DFT results

Bi6/MoS2 monolayer, freestanding, with 1 in 16 top S atoms vacant, lowest-energy 3D or upright configuration / r2SCAN+rVV10 / minimum Bi-Bi interatomic distance in the cluster 2.95 Å / shortest distance to a surface Mo atom 2.82 Å / net atomic charge summed over the cluster, Bader method 0.92 e / sum of the Hirshfeld spin moments of the cluster atoms 0.0 μB / adhesion energy of the cluster to the support, without cluster relaxation energy (positive = attractive) 4.88 eV
4-atom Bi cluster on hydroxylated α-Al2O3(0001), with 15.3 bridging OH per nm², lowest-energy 3D or upright configuration / r2SCAN+rVV10 / minimum Bi-Bi interatomic distance in the cluster 2.98 Å / shortest distance to a surface H atom 2.85 Å / net atomic charge summed over the cluster, Bader method 0.09 e / sum of the Hirshfeld spin moments of the cluster atoms 0.0 μB / adhesion energy of the cluster to the support, without cluster relaxation energy (positive = attractive) 0.78 eV
monolayer MoTe2 with an adsorbed Bi_3 cluster, lowest-energy flat-lying configuration / r2SCAN+rVV10 / minimum Bi-Bi interatomic distance in the cluster 2.87 Å / shortest distance to a surface Te atom 3.53 Å / net atomic charge summed over the cluster, Bader method 0.13 e / sum of the Hirshfeld spin moments of the cluster atoms 0.8 μB / adhesion energy of the cluster to the support, without cluster relaxation energy (positive = attractive) 0.80 eV